Simulation summary

We ran GGA-PBE on Ge1 Sb4 Sn1 Te8 [Cm, monoclinic] (+2% uniaxial strain parallel to [001]) and found that its longest distance from Sn to its first shell of neighbours is 3.504 Å and its mean transverse strain is -0.271 %.

We ran rev-vdW-DF2 on Ge2 S1 Se1 Sn2 Te2 [Pm, monoclinic] ((001) biaxial strain, ε = +3%) and found that its longest distance from Sn to its first shell of neighbours is 2.948 Å and its strain normal to the (001) plane is -3.181 %.

When eta-AuSn4 [Ccce, orthorhombic] is calculated with GGA-PBEsol, the longest distance from Sn to its first shell of neighbours is 3.026 Å.

We ran GGA-PBE on Ge2 N8 Si3 Sn1 [Pm, monoclinic] ((010) biaxial strain, ε = +2.4%) and found that its longest distance from Sn to its first shell of neighbours is 2.054 Å and its strain normal to the (010) plane is -0.793 %.

When O6 Se1 Sn3 [P-1, triclinic] ((001) biaxial strain, ε = -1.6%) is calculated with rev-vdW-DF2, the longest distance from Sn to its first shell of neighbours is 2.772 Å and the strain normal to the (001) plane is 1.649 %.

We ran GGA-PBEsol on Ir1 La2 Sn4 [Amm2, orthorhombic] ((010) biaxial strain, ε = +2%) and found that its longest distance from Sn to its first shell of neighbours is 3.330 Å and its strain normal to the (010) plane is -1.681 %.

We ran rev-vdW-DF2 on Cd1 O4 Sn3 [C2/m, monoclinic] ((001) biaxial strain, ε = +2.4%) and found that its longest distance from Sn to its first shell of neighbours is 2.484 Å and its strain normal to the (001) plane is -2.159 %.

When Ge5 Se2 Sn1 Te4 [Cm, monoclinic] (+2% uniaxial strain parallel to [001]) is calculated with GGA-PBE, the longest distance from Sn to its first shell of neighbours is 3.341 Å and the mean transverse strain is -0.063 %.

When Ag12 Sb1 Sn3 [Pmm2, orthorhombic] (+1.6% uniaxial strain parallel to [001]) is calculated with r²SCAN, the longest distance from Sn to its first shell of neighbours is 3.097 Å and the mean transverse strain is -0.592 %.